DFT results

- Y₂CoPtC (space group P4/mmm, tetragonal): r2SCAN ρ 8.422 g/cc, avg. NN distance r_NN 2.314 Å, unit cell dimension a 4.957 Å, cell parameter along the c axis 3.562 Å, Pt-site bond length averaged over the 8 nearest neighbours 3.052 Å
- Mg2LaNbO6 (space group R3): r2SCAN ρ 5.216 g/cc, avg. NN distance r_NN 2.020 Å, unit cell dimension a 5.389 Å, cell parameter along the c axis 14.30 Å, La-site bond length averaged over the 6 nearest neighbours 2.490 Å
- LiHfPdGa (space group F-43m, cubic): r2SCAN ρ 9.827 g/cc, avg. NN distance r_NN 2.707 Å, unit cell dimension a 6.252 Å, Hf-site bond length averaged over the 8 nearest neighbours 2.707 Å
- Ga₅N₂PAs₂ (space group Cm, monoclinic): r2SCAN ρ 5.432 g/cc, avg. NN distance r_NN 2.136 Å, unit cell dimension a 12.02 Å, b 3.660 Å, cell parameter along the c axis 8.956 Å, β angle of the conventional unit cell 120.1 °
- Cs₃Rb₂LiSb₂ (space group R-3m, rhombohedral): r2SCAN ρ 3.847 g/cc, avg. NN distance r_NN 3.387 Å, unit cell dimension a 6.389 Å, cell parameter along the c axis 30.04 Å, Li-site bond length averaged over the 2 nearest neighbours 2.639 Å
- ZrTaZn4 (space group F-43m): r2SCAN ρ 9.529 g/cc, avg. NN distance r_NN 2.683 Å, unit cell dimension a 7.192 Å, Ta-site bond length averaged over the 16 nearest neighbours 3.014 Å
- Ta₂Si₃C₄Ge (space group I-4m2, tetragonal): r2SCAN ρ 6.899 g/cc, avg. NN distance r_NN 1.998 Å, unit cell dimension a 3.302 Å, cell parameter along the c axis 25.03 Å, Ta-site bond length averaged over the 4 nearest neighbours 2.088 Å
- Sr₂Ir₂Zn₃Cd (space group Pm, monoclinic): r2SCAN ρ 7.754 g/cc, avg. NN distance r_NN 2.668 Å, unit cell dimension a 5.961 Å, b 4.396 Å, cell parameter along the c axis 7.514 Å, β angle of the conventional unit cell 109.3 °
- Cu₂SnSiS₄ (space group I-42m, tetragonal): r2SCAN ρ 4.174 g/cc, avg. NN distance r_NN 2.271 Å, unit cell dimension a 5.922 Å, Sn-site bond length averaged over the 4 nearest neighbours 2.810 Å
- Au₂GeSiS₄ (space group Fmm2, orthorhombic): r2SCAN ρ 6.164 g/cc, avg. NN distance r_NN 2.255 Å, unit cell dimension a 7.068 Å, b 8.701 Å, Au-site bond length averaged over the 4 nearest neighbours 2.547 Å
- CaCsSCl (space group R3m, rhombohedral): r²SCAN+rVV10 ρ 3.299 g/cc, avg. NN distance r_NN 2.960 Å, unit cell dimension a 4.188 Å, cell parameter along the c axis 23.91 Å, Cs-site bond length averaged over the 3 nearest neighbours 3.374 Å
- In₂AlGaB₂P₆ (space group P1, triclinic): HSE06 ρ 3.990 g/cc, avg. NN distance r_NN 2.148 Å, unit cell dimension a 6.475 Å, b 6.479 Å, cell parameter along the c axis 6.539 Å, average distance from Ga to its 4 nearest neighbors 2.356 Å